Computed values

According to PBEsol, rutile SnO2 in P42/mnm has a mass per unit volume of 6.829 g/cm^3, an average distance from each atom to its closest neighbor of 2.067 angstrom, an a-axis length of 4.773 angstrom, a unit-cell parameter c of 3.216 angstrom and an average nearest-neighbor distance at the 6-coordinate Sn site of 2.071 angstrom. In experiments on it, the density is 7 g/cm³ (tetragonal) and a = 4.72, c = 3.17 Å. At the PBEsol level, Cr2FeGa in F-43m (remark: doubtful) shows a mass per unit volume of 8.271 g/cm^3, an average distance from each atom to its closest neighbor of 2.464 angstrom, an a-axis length of 5.691 angstrom and an average nearest-neighbor distance at the 8-coordinate Cr site of 2.464 angstrom. At the r²SCAN level, Y2Pt3PdCd2 in P3m1 shows a mass per unit volume of 11.34 g/cm^3, an average distance from each atom to its closest neighbor of 2.812 angstrom, an a-axis length of 4.576 angstrom, a unit-cell parameter c of 8.839 angstrom and an average nearest-neighbor distance at the 6-coordinate Cd site of 2.760 angstrom. At the PBEsol level, Mn3Si in Fm-3m (+0.5% biaxial strain in the (001) plane) (remark: doubtful) shows a mass per unit volume of 7.399 g/cm^3, an average distance from each atom to its closest neighbor of 2.414 angstrom, a minimum first-shell distance around Mn of 2.414 angstrom, a distance from Mn to its farthest first-shell neighbor of 2.414 angstrom and an out-of-plane strain ε$_⊥$ for the (001) orientation of -0.552 %. When unstrained Mn3Si (Fm-3m) is measured, the density is 6.72 g/cm³. At the PBEsol level, Cu2NiAl2B2 in Cmmm shows a mass per unit volume of 5.812 g/cm^3, an average distance from each atom to its closest neighbor of 2.123 angstrom, an a-axis length of 3.014 angstrom, a unit-cell edge length b of 15.79 angstrom, a unit-cell parameter c of 3.138 angstrom and an average nearest-neighbor distance at the 6-coordinate Cu site of 2.294 angstrom. At the HSE06+D3 level, C10H12As2O4 in P-1 shows a mass per unit volume of 1.829 g/cm^3, an average distance from each atom to its closest neighbor of 1.234 angstrom, an a-axis length of 5.745 angstrom, a unit-cell edge length b of 6.719 angstrom, a unit-cell parameter c of 8.584 angstrom and an average nearest-neighbor distance at the 2-coordinate As site of 1.513 angstrom. According to r²SCAN, GaRh$_6$Nb in P4/mmm has a mass per unit volume of 11.43 g/cm^3, an average distance from each atom to its closest neighbor of 2.707 angstrom, an a-axis length of 5.448 angstrom, a unit-cell parameter c of 3.817 angstrom and an average nearest-neighbor distance at the 12-coordinate Nb site of 2.722 angstrom. At the r²SCAN level, CaTiF6 in Fm-3m shows a mass per unit volume of 2.382 g/cm^3, an average distance from each atom to its closest neighbor of 1.922 angstrom, an a-axis length of 8.258 angstrom and an average nearest-neighbor distance at the 6-coordinate Ti site of 1.875 angstrom.